Computed values

Crystal  Case  Functional  Remark  Result
clean alpha-Al2O3 (0001)  ordered monolayer of the sulfonic acid C6H6O3S (R-SO3H → RSO3* + H*, R = phenyl, H* on a surface anion)  BEEF-vdW on rev-vdW-DF2 geometries  this kind of calculation missed its lab check; at one density or more, includes a rearrangement of the surface  packing density with the lowest energy per molecule among 2.56, 3.41 and 5.11 3.41 molecules/nm²
HfO2(001) (monoclinic, clean surface)  ordered monolayer of the amine C12H27N (R-NH2 → RNH2*, R = dodecyl)  r2SCAN+rVV10 on rev-vdW-DF2 geometries  this kind of calculation missed its lab check; at one density or more, includes a rearrangement of the surface  packing density with the lower energy per molecule (2.53 vs. 3.79) 2.53 molecules/nm²
Cu(111) (clean surface)  ordered monolayer of the alkyne C14H26 (R-C≡CH → RCC* + ½ H2, R = dodecyl)  r2SCAN+rVV10 on rev-vdW-DF2 geometries  this kind of calculation missed its lab check  packing density with the lowest energy per molecule among 3.64, 4.55 and 5.21 3.64 molecules/nm²
W(110) (clean surface)  ordered monolayer of the phosphonic acid C11H25O3P (R-PO(OH)2 → RPO3H* + ½ H2, R = undecyl)  r2SCAN+rVV10 on rev-vdW-DF2 geometries  this kind of calculation missed its lab check  packing density with the lowest energy per molecule among 3.54, 4.04 and 4.72 4.72 molecules/nm²